* amorphous Si3N4 with 4.3 NH2 and 4.3 NH per nm², reaction N-H* + SiMe2(tBu)(NMe2) → N-SiMe2(tBu)* + HNMe2 (SiMe2(tBu)(NMe2) = (tert-butyl)(dimethylamino)dimethylsilane), 1.16 nm² cell: r2SCAN+rVV10 (remark: one patch of a glass that a learned potential made; the slab has a lower form) Bader charge on the reacting H atom in the transition state 0.50 e, Bader charge on the reacting Si atom in the transition state 2.92 e
* rutile titanium dioxide, vacant titanium site paired with hydrogen in an interstitial position, charge -3, atom: O with 2 Ti at 1.80 to 1.81 Å, 2.1 Å from the defect: PBEsol ΔSCF on r2SCAN geometries (remark: such values missed their lab check) ΔEB(O 1s) relative to the perfect crystal -0.35 eV
* aqueous conversion of [Ce(SO4)(H2O)7]⁺ (dodecahedral, doublet, ligand bound by 1 sulfuryl O) to [Ce(SO4)(H2O)7]⁺ (capped square antiprismatic, doublet, ligand bound by 2 sulfuryl O), ligand, in any protonation state: sulfate: r2SCAN-D4/SMD//B3LYP-D4 with no outer waters (remark: not checked against measurements; Ce's f orbital was held fixed, which can move it by several kJ/mol) standard-state Gibbs free energy change (25 °C) 2.2 kJ/mol
* P-doped amorphous SiO2 (PSG) with eight Si atoms for every P atom (simulation cell Si32P4O74), reaction Si-O + H2 → Si-H + H-O of one molecule with one Si-O bond, at one 1.63 Å bond picked for a low transition state, with the attacked Si bonded to 4 O, and the leaving O to 2 Si at an angle of 127° to the bond: r2SCAN+rVV10 (remark: this method missed its lab check on reaction energies; the glass is a bond-switching model) reaction energy relative to the gas-phase molecule and the pristine glass (negative = exothermic) 0.93 eV
* monoclinic zirconia (#14), zirconium-site molybdenum, net spin 2 μB at charge 0 and 3 μB at charge -1: r²SCAN (remark: this method missed its lab check) (0/−) CTL above the VBM 3.28 eV, (0/−) CTL below the CBM 0.88 eV
* dissociation of adsorbed SiBr2Cl into SiBrCl* and Br* on Si-terminated t-WSi2(112) (tetragonal): rev-vdW-DF2 Si-Br bond length in the transition state (breaking bond) 2.77 Å, ν‡ (magnitude of the imaginary frequency, fixed slab) 13 cm^-1, net Bader charge of the adsorbate at the transition state -0.60 e, ΔE_ZPE‡ for the forward reaction -0.02 eV
* amorphous In-Ga-Zn oxide (In:Ga:Zn = 2:1:1), Zn atom (neighbours O at 1.92, 1.96, 1.99 and 2.20 Å; H at 1.69 Å; nearest metal Zn at 2.73 Å; 1.69 Å from the defect) at interstitial H (charge -1; as H on metal; nearest metals Zn at 1.7 Å, In at 1.9 Å, In at 2.6 Å, Zn at 2.7 Å and In at 3.0 Å): r²SCAN (remark: not checked against measurements; a learned potential made the glass; usually not the lowest form at this charge; without the cell's charged background, about 0.2 eV higher per unit of positive charge; with the core hole its sign may differ) Zn 1s binding energy shift in the initial-state approximation, relative to the Zn mean in the pristine film 0.11 eV, Zn 1s BE shift (initial state only, same atom, defective minus pristine) 0.10 eV
* otherwise H-terminated Si(001)-(2×1), reaction GeH3* + H* → GeH2* + H2(g) (elimination from an adsorbed fragment; the group's H leaves with the other site's H) at the two atoms of one dimer (Ge-GeH3 and Ge-H), 2.36 nm² cell: r2SCAN+rVV10 (remark: not checked against measurements; may be too high, as the path was followed without spin) activation energy 2.19 eV
* Al(N(CH3)2)2Cp adsorbed on Al-terminated Al3Ta(110): detailed balance with unit sticking on rev-vdW-DF2 (remark: this method missed its lab check on binding energies) log10 of the desorption rate constant in s⁻¹ at 200 °C -10.8, log10 of the desorption rate constant in s⁻¹ at 300 °C -5.2, log10 of the desorption rate constant in s⁻¹ at 400 °C -1.4
* regular Hf-O bond near the interface of HfO2/nitrided SiO2 on Si(001), 1.1 Å into the amorphous SiO2 from interface 2, the first interface of SiO2 with HfO2, total charge 0, reaction: Hf-O + H2 → Hf-H + H-O: HSE06 (remark: one path at one site in one model; the bonds that change differ from those named; an end point may not be fully relaxed; not checked against measurements) ETS − EIS 2.34 eV, Ea,rev 0.77 eV, ΔE_rxn 1.57 eV
* Ni (Fm-3m), O trapped at a vacancy, ferromagnetic: r2SCAN on rescaled RPBE geometries (remark: not checked against measurements; this functional tends to overestimate metals' moments) log10 of the vacancy concentration per host atom required to trap 50% of the O at 100 °C -21.4, log10 of the vacancy concentration per host atom required to trap 50% of the O at 400 °C -12.4, log10 of the vacancy concentration per host atom required to trap 50% of the O at 800 °C -8.2
* F2 adsorbed on hydroxylated monoclinic HfO2(-111), with 2.3 terminal OH, 2.3 bridging OH and 2.3 H2O per nm², coverage 0.76 per nm², intact: rev-vdW-DF2//r2SCAN+rVV10 (remark: not checked against measurements; at best metastable, as a reacted form is lower in r2SCAN+rVV10) adsorption energy, negative when adsorption is favourable -0.37 eV
* Cu(111) (clean surface), reaction RuO4 → RuO4* (between the inhibitors) at a full inhibitor layer of 1-hexyne (bound by BuCCH → C6H9* + ½ H2; 6.1 per nm²), 1.48 nm² cell: r2SCAN+rVV10 (remark: not checked against measurements; the inhibitors move aside, over an unknown barrier; the top may be a constrained point on the way into the layer) transition-state energy relative to the separated reactants -0.05 eV
* gaseous SbCl3(PMe3): PBE0-D3(BJ) dipole moment μ 5.50 D, highest occupied molecular orbital eigenvalue, ε_HOMO -7.11 eV, theoretical E_gap (HOMO-LUMO) 5.67 eV, ZPE 309.8 kJ/mol, standard molar entropy at 298 K 489 J/(mol K), strongest infrared absorption peak, harmonic wavenumber 269 cm^-1
* SiBr2I2* → SiBr2I* + I* on the Si-terminated (10-11) surface of hexagonal MoSi2: harmonic transition-state theory on RPBE//rev-vdW-DF2 (remark: the surface itself rearranges; no saddle, as the path falls straight to the products) log10(k_rev/s⁻¹) at 300 °C, per site at unit coverages 2.9, log10 of the fraction of gas-phase collisions with the surface that lead to reaction at 300 °C -11.3
* Al(dmap)I2 adsorbed on Al/Ni-terminated NiAl(110), dmap: 1-dimethylamino-2-propoxide: r2SCAN+rVV10//rev-vdW-DF2 (remark: the same calculation in rev-vdW-DF2 missed its lab check on binding energies; a bond is so stretched that an adsorbate may be little more than its pieces; some starts fell apart, so it may be short-lived) ΔG_ads (harmonic approximation, 200 °C, 10 Pa) -0.49 eV, ΔG_ads (harmonic approximation, 300 °C, 10 Pa) -0.19 eV, ΔG_ads (harmonic approximation, 400 °C, 10 Pa) 0.11 eV
* product complex (PC) for the ligand exchange Al(CH3)2Cl(g) + Al(C2H5)3(g) → Al(C2H5)(CH3)Cl(g) + Al(C2H5)2(CH3)(g), singlet: r2SCAN-D4//ωB97X-D3(BJ) (remark: not checked against measurements) enthalpy relative to the separated reactants at 298 K -109.3 kJ/mol
* gallium nitride, gallium-site ruthenium, net spin 1 μB at charge 0 and 2 μB at charge -1, in a metastable form at charge -1: HSE06 (remark: the carrier changes its orbital on the way; such barriers missed their lab check, and real ones can be far lower) height of the crossing point above the initial-state minimum in the configuration coordinate diagram, electron capture at q = 0 0.08 eV, Marcus activation energy for electron capture by the defect in charge state 0 0.08 eV, Marcus hole-capture barrier, q = -1 2.30 eV
* the reaction SiCl2I* → SiClI* + Cl* on Co/Si-terminated CoSi(100): rev-vdW-DF2 Si-Cl bond length in the transition state (breaking bond) 2.79 Å, ν‡ (magnitude of the imaginary frequency, fixed slab) 95 cm^-1, net Bader charge of the adsorbate at the transition state -0.39 e, ΔE_ZPE‡ for the forward reaction -0.02 eV
* model SiOCH: methylated a-SiO2, 2.8 Si-CH3 nm⁻², 1.4 OH nm⁻², reaction O-H* + CoCp2 → O-Co(C5H5)* + CpH (CoCp2 = bis(cyclopentadienyl)cobalt), 1.45 nm² cell: r2SCAN+rVV10 (remark: not checked against measurements; its electronic state is in doubt; one patch of a glass that a learned potential made; the slab may have a lower form) overall energy change of reaction from isolated reactants to isolated products 0.81 eV, by-product desorption energy 1.24 eV
* gas-phase reaction CoCl2(tmeda) + H2 → CoHCl(tmeda) + HCl, tmeda: tetramethylethylenediamine: CCSD(T)//ωB97M-V (remark: not checked against measurements; the saddle lies below the separated products; oxidative addition wasn't searched) ΔH^‡ at 298 K for one step, referenced to isolated reactants 122.0 kJ/mol
* freestanding Ga2O3 membrane with (100) faces and 6 cation layers, taken from the β polymorph (C2/m), indexed on a 12.2 × 3.0 × 5.8 Å cell, 2×1 cell, with 1 × (O replaced by 2 F) on each face per 35 Å² cell: r2SCAN+rVV10 (remark: not checked against measurements) diagonal component of the surface stress tensor along the 6.08 Å cell edge (tension positive) -0.30 N/m, diagonal component of the surface stress tensor perpendicular to the 6.08 Å lattice vector (tension taken as positive) 0.31 N/m, absolute off-diagonal component of the surface stress tensor, with one axis along the 6.08 Å cell edge 0.01 N/m
* otherwise H-covered Si(110), band of the symmetric Si-H stretch of SiH3 bonded to Ge (2 modes per cell) at the reacting site after the step Si2H6(g) → SiH3* + SiH3* (at two bonded surface atoms (bare Ge and bare Ge)), 1.3 nm² cell: rev-vdW-DF2 (remark: the product may have lower forms) bond length averaged over the stretching bonds 1.498 Å
* the reaction Si(CH3)(OH)* → CH3* + SiOH* on W(110): RPBE//rev-vdW-DF2 (remark: not checked against measurements) reaction energy E_rxn, non-interacting separate adsorbates -0.47 eV
* InGaZnO4 (amorphous, low density, 5.24 g/cm³), O atom (neighbours In at 2.01 Å (which has 4 O), In at 2.11 Å (4 O), In at 2.14 Å (6 O); 2.23 Å from the defect) at an O vacancy (charge +1; the missing O was bonded to 2 In and 1 Zn; nearest metals Zn at 1.9 Å, In at 2.3 Å, In at 2.5 Å, Ga at 3.1 Å and Ga at 3.8 Å): LAK on r2SCAN geometries (remark: a learned potential made the glass; this form is never the stable one in HSE06) Ns↑ − Ns↓ in the atom's PAW sphere 0.007 electrons, p component of the local spin magnetization in the PAW sphere 0.036 electrons
* GaF3(01-12) carrying one additional GaF3 formula unit, reaction Ga(acac)2* + F* → GaF(acac)2(g) at the added Ga atom (originally bonded to 6 F), 2.01 nm² cell: HSE06-D3(BJ)//r2SCAN+rVV10 (remark: not checked against measurements; a state may be metastable) E_des of the etch product 3.15 eV
* otherwise hydrogen-covered (000-1) face of 4H-SiC with bilayer steps, reaction H(g) + SiH3* → SiH2* + H2(g) (abstraction by a radical) at a surface Si atom at a step's edge, a neighbouring Si bears H, 2.62 nm² cell: RPBE//r2SCAN+rVV10 (remark: not checked against measurements) reaction energy after desorption of the gaseous product, relative to the separated reactants -0.91 eV, reaction energy excluding product desorption (separated reactants to adsorbed products) -0.90 eV, product desorption energy 0.00 eV
* SrF2(111) surface, reaction Sr* + F* + H2(g) → SrH* + HF(g) at a top Sr atom (originally bonded to 7 F), 1.29 nm² cell: HSE06-D3(BJ)//r2SCAN+rVV10 (remark: not checked against measurements) reaction energy of the ligand's uptake 2.30 eV
* elementary step NH2* + * → NH* + H* on Mo(111): rev-vdW-DF2 (remark: this method missed its lab check) Ea from the adsorbed reactant 1.00 eV
* amorphous In-Ga mixed oxide with a molar In-to-Ga ratio of 3:1, O atom (neighbours In at 2.12 Å (which has 5 O), In at 2.17 Å (6 O), In at 2.17 Å (5 O)), defect-free, quenched sample 3, 1 eV broadening, energy scale calibrated to ZnO's measured peak: r2SCAN with a full core hole (remark: not checked against measurements; a learned potential made the glass) O K-edge XAS peak cross-section (1st of 3 peaks) 1.32 Mb, cross section at the 2nd of 3 maxima in the O K-edge NEXAFS 0.69 Mb, O K-edge absorption cross section at the 3rd of 3 peaks 0.62 Mb
* CoTaB2 (#62), r2SCAN structure, axes b < a < c: LAK + Boltzmann transport with a constant mean free path (remark: not checked against measurements) transverse Lorentz-force magnetoresistance Δρ/ρ (mean over three axes, B × MFP = 100 T nm) 2.9 %, transverse Lorentz-force magnetoresistance Δρ/ρ (mean over three axes, B × MFP = 1000 T nm) 90 %, three-axis-averaged longitudinal orbital magnetoresistance at Bλ = 100 T·nm 0.90 %, three-axis-averaged longitudinal orbital magnetoresistance at Bλ = 1000 T·nm 15 %
* Ru(0001) (clean surface), reaction Ta(NMe2)5 → Ta(NMe2)4* + NMe2* (Ta(NMe2)5 = pentakis(dimethylamido)tantalum) at a full inhibitor layer of acetic acid (bound by AcOH → C2H3O2* + ½ H2; 7.6 per nm²), 1.57 nm² cell, gas at 10 Pa: transition-state theory on rev-vdW-DF2//r2SCAN+rVV10 (remark: not checked against measurements; a surface atom is drawn up, over an unknown barrier; from a constrained structure, not a true saddle; its electronic state is in doubt; the final products' energy is unknown; the top may be a constrained point on the way into the layer; with estimated vibrations) log10(r_net / s⁻¹) per site at 150 °C, competing reactions neglected -68.5, log10(r_net / s⁻¹) per site at 250 °C, competing reactions neglected -56.6, log10(r_net / s⁻¹) per site at 350 °C, competing reactions neglected -48.5